Calculated properties

r2SCAN+rVV10 run on C8H10FeO4 (P-1) finished: Fe-projected mean phonon frequency = 217 cm^-1, H-projected mean phonon frequency = 1692 cm^-1, C-projected mean phonon frequency = 879 cm^-1, O-projected mean phonon frequency = 506 cm^-1
r2SCAN+rVV10 run on NiN2Se2 (C2/m, #12) finished: Ni-projected mean phonon frequency = 249 cm^-1, N-projected mean phonon frequency = 469 cm^-1, Se-projected mean phonon frequency = 156 cm^-1
r2SCAN meta-GGA run on PbFCl-type PrOCl (P4/nmm) finished: Pr-projected mean phonon frequency = 140 cm^-1, O-projected mean phonon frequency = 411 cm^-1, Cl-projected mean phonon frequency = 158 cm^-1
r2SCAN meta-GGA run on TaSr2N3 (C2/c, #15) finished: Sr-projected mean phonon frequency = 130 cm^-1, Ta-projected mean phonon frequency = 191 cm^-1, N-projected mean phonon frequency = 454 cm^-1